monoclinic Cu2CdSiTeS3 (space group Cm), conduction-band electrons
functional: HSE06 + spin-orbit coupling
maximum power factor divided by relaxation time at room temperature with a Seebeck coefficient magnitude of at least 100 μV/K: 1.8 ×10¹⁰ W/(m K² s)
maximum power factor divided by relaxation time at 600 K with a Seebeck coefficient magnitude of at least 100 μV/K: 6.4 ×10¹⁰ W/(m K² s)
maximum power factor divided by relaxation time at 900 K with a Seebeck coefficient magnitude of at least 100 μV/K: 19 ×10¹⁰ W/(m K² s)

SrC2-II, p-type conduction
functional: r2SCAN + spin-orbit coupling
highest power factor normalised by the relaxation time at room temperature: 18 ×10¹⁰ W/(m K² s)
highest power factor normalised by the relaxation time at 600 K: 28 ×10¹⁰ W/(m K² s)
highest power factor normalised by the relaxation time at 900 K: 28 ×10¹⁰ W/(m K² s)

monoclinic IrAsP (space group P21/c), conduction-band electrons
functional: r2SCAN + spin-orbit coupling
remark: The undoped crystal's own electrons and holes change the coefficient by 10 μV/K or more up to 10¹⁸ per cm³ at 900 K, and the second set's often at heavier doping and lower temperature too. Those values hang on the gap, and on giving electrons and holes the same relaxation time. r2SCAN usually makes a gap too narrow. HSE06 gives these bands a gap of 1.30 eV
highest power factor normalised by the relaxation time at room temperature: 4.4 ×10¹⁰ W/(m K² s)
highest power factor normalised by the relaxation time at 600 K: 20 ×10¹⁰ W/(m K² s)
highest power factor normalised by the relaxation time at 900 K: 37 ×10¹⁰ W/(m K² s)

CaZnAs (space group C2/m), electrons
functional: HSE06 + spin-orbit coupling
highest power factor normalised by the relaxation time at room temperature: 17 ×10¹⁰ W/(m K² s)
highest power factor normalised by the relaxation time at 600 K: 46 ×10¹⁰ W/(m K² s)
highest power factor normalised by the relaxation time at 900 K: 78 ×10¹⁰ W/(m K² s)